{"formula": "SrNi2Si2N", "sg": "I4/mmm", "case": "+3% uniaxial strain along [100]", "xc": "HSE06", "wavenumber of the lowest-lying optical phonon at the Brillouin zone centre (negative if imaginary) [cm-1]": 137.2}
{"formula": "Rb3LaCl6", "sg": "C2/m, monoclinic", "xc": "PBEsol", "wavenumber of the lowest-lying optical phonon at the Brillouin zone centre (negative if imaginary) [cm-1]": -25.38, "relative permittivity ε_r (electronic contribution, averaged over directions)": 2.505, "n_∞ (orientational average)": 1.583}